Formula	Symmetry	System	Functional	Remark	Result
trigonal Ti2SnO6 (titanium tin oxide)	P-31m, #162	tin monovacancy, at the chemical potential limit most favorable to the defect	r²SCAN with HSE06 band edges	further charges may be stable	defect formation energy at mid-gap 4.49 eV
tetragonal Mg-Ag-In compound Mg5AgIn4(105) surface	P4/mmm, #123	Mg5AgIn4 termination above Mg5AgIn4	DFT (r2SCAN)	-	work function φ 3.88 eV
hexagonal NiNb4S8 (nickel niobium sulfide)	P63/mmc, #194	(0001)-oriented surface, half a layer of Ni termination above 4 S	DFT (r2SCAN)	-	change in distance of the outermost Ni atoms from the slab midplane on relaxation -0.41 angstrom
monoclinic HfO2	P21/c	vacancy of O next to interstitial H	hybrid DFT (HSE06)	-	metastable (3+/2+) defect level above the top of the valence band 3.53 eV; metastable (3+/2+) defect level below the bottom of the conduction band 2.15 eV